According to r²SCAN on r²SCAN+rVV10 geometries, a surface Ir atom (bonded to H and 9 Ir, and to Si of the adsorbate; 0.2 Å above the adsorbate-free surface's top heavy atom) beside the adsorbed product of the step SiH2Cl* → SiH2* + Cl* (earlier: SiH2Cl2 dissociates at its bond to Cl) on pristine Ir(111) (coverage = 0.98/nm2) (remark: one H had left the Si atom beforehand, which the equation doesn't show; the product may have lower forms) has a ground-state QTAIM charge of Ir of -0.34 e and a final-state Bader charge of Ir, including the core-hole charge of -0.47 e.